Q: What does r²SCAN give for TaFeB (P$\bar{6}$2m, hexagonal)?
A: The shear modulus is 187 GPa and the Young's modulus is 454 GPa.

Task: estimate the r²SCAN result for yttrium orthoniobate (P2/c, monoclinic).
Answer: shear modulus 70 GPa and Young's modulus 183 GPa

Q: What does r²SCAN give for Mn16Be8AlSi23 (P4mm)?
A: The shear modulus is 182 GPa and the Young's modulus is 426 GPa.

Q: What does r2SCAN+U give for CaMnTi$_{2}$O$_{6}$ (P4$_{2}$mc, tetragonal)?
A: The shear modulus is 104 GPa and the Young's modulus is 262 GPa.

Task: estimate the r²SCAN result for FeAl2 (Fddd).
Answer: shear modulus 56 GPa and Young's modulus 146 GPa

Task: estimate the r²SCAN result for FeCo$_{2}$ (P$\bar{3}$m1, trigonal).
Answer: shear modulus 116 GPa and Young's modulus 292 GPa

Task: estimate the r²SCAN result for Na$_{3}$HgBiO (Cmcm, orthorhombic).
Answer: shear modulus 11 GPa and Young's modulus 30 GPa

Task: estimate the r2SCAN+U+rVV10 result for MnPdF4 (R-3).
Answer: shear modulus 36 GPa and Young's modulus 98 GPa

Task: estimate the r²SCAN result for ZrTi$_{2}$N$_{3}$ (Immm, orthorhombic).
Answer: shear modulus 172 GPa and Young's modulus 427 GPa

Q: What does r²SCAN give for Ta$_{3}$Mo$_{3}$ReOs (Ia$\bar{3}$, cubic)?
A: The shear modulus is 132 GPa and the Young's modulus is 342 GPa.

Q: What does r²SCAN give for Sc10Ti13N27 (C2/m)?
A: The shear modulus is 129 GPa and the Young's modulus is 318 GPa.

Q: What does r2SCAN+rVV10 give for CrTa$_{19}$Nb$_{4}$S$_{16}$ (Pm, monoclinic)?
A: The shear modulus is 72 GPa and the Young's modulus is 184 GPa.

Task: estimate the r2SCAN+U result for NiFeNbO$_{4}$F$_{2}$ (Pm, monoclinic).
Answer: shear modulus 71 GPa and Young's modulus 186 GPa

Q: What does r²SCAN give for Be$_{2}$(BO$_{3}$)(NO$_{3}$) (P1, triclinic)?
A: The shear modulus is 35 GPa and the Young's modulus is 91 GPa.

Task: estimate the r²SCAN result for BiAlMo2Nb4 (No. 47).
Answer: shear modulus 87 GPa and Young's modulus 225 GPa

Task: estimate the r²SCAN result for MnPt$_{2}$ (P4/mmm, tetragonal).
Answer: shear modulus 90 GPa and Young's modulus 236 GPa

Task: estimate the r²SCAN result for B2 ruthenium monosilicide.
Answer: shear modulus 119 GPa and Young's modulus 313 GPa

Task: estimate the r²SCAN result for BaMo$_{4}$Sb$_{12}$ (Im$\bar{3}$, cubic).
Answer: shear modulus 39 GPa and Young's modulus 100 GPa

Task: estimate the r²SCAN result for Mn$_{4}$NiIrAs (P4/mmm, tetragonal).
Answer: shear modulus 57 GPa and Young's modulus 144 GPa

Task: estimate the r²SCAN result for Sc$_{2}$Ti$_{3}$N$_{6}$ (C2/m, monoclinic).
Answer: shear modulus 150 GPa and Young's modulus 364 GPa

Q: What does r²SCAN give for TaNb$_{3}$N$_{4}$ (P6$_{3}$/mmc, hexagonal)?
A: The shear modulus is 218 GPa and the Young's modulus is 539 GPa.

Task: estimate the r²SCAN result for diniobium trioxide (C2/c, monoclinic).
Answer: shear modulus 114 GPa and Young's modulus 294 GPa

Task: estimate the r²SCAN result for TiP-type HfAs.
Answer: shear modulus 72 GPa and Young's modulus 184 GPa

Task: estimate the r2SCAN+rVV10 result for PbWS$_{4}$ (I4$_{1}$/a, tetragonal).
Answer: shear modulus 12 GPa and Young's modulus 32 GPa

Q: What does r²SCAN give for TiWC$_{2}$ (P6$_{3}$/mmc, hexagonal)?
A: The shear modulus is 224.8 GPa and the Young's modulus is 546 GPa.

Task: estimate the r²SCAN result for Fe$_{4}$Rh$_{3}$Ir$_{9}$ (Pm$\bar{3}$m, cubic).
Answer: shear modulus 157 GPa and Young's modulus 398 GPa

Q: What does r²SCAN give for LiGa$_{6}$As$_{9}$ (F$\bar{4}$3m, cubic)?
A: The shear modulus is 27 GPa and the Young's modulus is 71 GPa.

Task: estimate the GGA-PBEsol result for Mg2V3Mo6N12 (P-31m).
Answer: shear modulus 157 GPa and Young's modulus 391 GPa

Q: What does r²SCAN give for Ti$_{2}$Fe$_{3}$Si (P6$_{3}$/mmc, hexagonal)?
A: The shear modulus is 113 GPa and the Young's modulus is 274 GPa.

Task: estimate the r²SCAN result for MgSi$_{2}$C$_{2}$O (R3m, rhombohedral).
Answer: shear modulus 152 GPa and Young's modulus 361 GPa

Task: estimate the r2SCAN+rVV10 result for Tl$_{2}$Hg$_{2}$Cd$_{4}$Te$_{7}$ (Cm, monoclinic).
Answer: shear modulus 12 GPa and Young's modulus 32 GPa

Q: What does r²SCAN give for Zr$_{2}$MoMn$_{2}$Fe (Cmcm, orthorhombic)?
A: The shear modulus is 63 GPa and the Young's modulus is 161 GPa.